Computed values

Within r2SCAN, RuP3 (P-1) (at a temperature of 600 K) is found to have a phononic part of the thermal conductivity of 15 W/(m·K), a phonon thermal conductivity of the isotopically pure crystal of 15 W/(m·K), a lattice thermal conductivity at a grain size of 100 nm of 8.7 W/(m·K), a lattice thermal diffusivity α_L of 5.8 mm²/s, an isochoric heat capacity per unit volume of 2.56 MJ/(m³ K) and a specific-heat-weighted anharmonic phonon linewidth in percent of frequency of 0.58. Ag2In2Se3S (C2) was studied in r²SCAN and r²SCAN+rVV10, where its clamped-ion dielectric permittivity ε(∞) equals 7.71, its ε_ionic equals 3.18, its optical refractive index equals 2.78, its optical birefringence equals 0.011, its below-gap reflectance equals 0.221 and its electronic polarizability equals 34.9 Å³ per formula unit. Within r2SCAN, MnGa4 (Im-3m) (at a temperature of 600 K) (remark: metallic, and in good metals electrons carry most of the heat; the lattice part leaves out scattering by electrons, so may be too high) is found to have a phononic part of the thermal conductivity of 3.8 W/(m·K), a phonon thermal conductivity of the isotopically pure crystal of 3.8 W/(m·K), a lattice thermal conductivity at a grain size of 100 nm of 3.0 W/(m·K), a lattice thermal diffusivity α_L of 1.6 mm²/s, an isochoric heat capacity per unit volume of 2.36 MJ/(m³ K) and a specific-heat-weighted anharmonic phonon linewidth in percent of frequency of 2.8. ZrMoGe (Pnma) was studied in r2SCAN, where its wavenumber shift per unit pressure of the highest-lying mode equals 2.9 cm-1/GPa, its mode Grüneisen parameter γ of the highest optical phonon equals 1.74, its lowest mode Grüneisen parameter γ_i, excluding modes below 50 cm-1 equals 1.1 and its K equals 178 GPa. tavorite LiFe(SO4)F (P-1) was studied in r²SCAN+U, where its S–O nearest-neighbor distance equals 1.46 Å, its Li–F nearest-neighbor distance equals 1.85 Å and its Fe–F nearest-neighbor distance equals 1.99 Å. Within r2SCAN, NaInO2 (R-3m) is found to have a Na phonon band center of 205 1/cm, an In phonon band center of 176 1/cm and an O phonon band center of 397 1/cm. Sn3O4 (P42/mbc) (at 300 K) was studied in r2SCAN, where its 50% thermal conductivity accumulation frequency at 100 nm grain size equals 50 1/cm and its 90% thermal conductivity accumulation frequency at 100 nm grain size equals 233 1/cm. Within r²SCAN+U and HSE06, K5V3F14 (Cccm) is found to have a static k value of 7.6. Within r²SCAN+rVV10, InGeSe3 (P-31m) is found to have a wavenumber shift per unit pressure of the highest-lying mode of 3.1 cm-1/GPa, a mode Grüneisen parameter γ of the highest optical phonon of 0.25, a lowest mode Grüneisen parameter γ_i, excluding modes below 50 cm-1 of -0.2 and a K of 26 GPa. Within r2SCAN, Ba3Ho4O9 (R32) (remark: 4f levels left out) is found to have a calculated E_g of 3.83 eV. LaTe3 (Cmcm) was studied in r²SCAN+rVV10, where its ΔE_f equals -1.25 eV atom⁻¹. Within HSE06+SOC, CB electrons in Zn2SiTe4 (I-42m) is found to have a Seebeck coefficient S at T = 300 K and doping concentration 1e+18 cm⁻³ of -419 μV/K, a Seebeck coefficient S at T = 300 K and doping concentration 1e+19 cm⁻³ of -228 μV/K, a Seebeck coefficient S at T = 300 K and doping concentration 1e+20 cm⁻³ of -80 μV/K and a Seebeck coefficient S at T = 300 K and doping concentration 1e+21 cm⁻³ of -39 μV/K. Within r2SCAN, SrZrO3 (Pnma) is found to have a static k value of 35.6. In the lab, SrZrO3 (Pnma) shows a static permittivity of 38 (ceramic, 293 K). Within r²SCAN+SOC, CB electrons in K4UO5 (P-1) (remark: The electrons are so heavy that they may hop rather than move in bands, which the calculation assumes) is found to have a maximum PF/τ at 300 K of 0.19 ×10¹⁰ W/(m K² s), a maximum PF/τ at 600 K of 0.10 ×10¹⁰ W/(m K² s) and a maximum PF/τ at 900 K of 0.073 ×10¹⁰ W/(m K² s). Pd(SeO3)2 (P21/c) was studied in r2SCAN, where its Fröhlich coupling constant α for holes equals 1.84, its E_b (hole polaron) equals 132 meV, its hole effective mass including the polaron correction equals 4.3 m_e and its effective longitudinal optical phonon frequency equals 70 meV. Within HSE06+SOC, free holes in paraelectric Sn2P2S6 is found to have a Seebeck coefficient S at T = 600 K and doping concentration 1e+18 cm⁻³ of 678 μV/K, a Seebeck coefficient S at T = 600 K and doping concentration 1e+19 cm⁻³ of 480 μV/K, a Seebeck coefficient S at T = 600 K and doping concentration 1e+20 cm⁻³ of 284 μV/K and a Seebeck coefficient S at T = 600 K and doping concentration 1e+21 cm⁻³ of 111 μV/K.